Simulation summary

When indium bismuth antimonide (In4BiSb3) (P-43m) is calculated with PET-OMat-S (machine-learned potential), the excess enthalpy over a mechanical mixture of F-43m InSb and F-43m InBi is 1.101 meV/atom.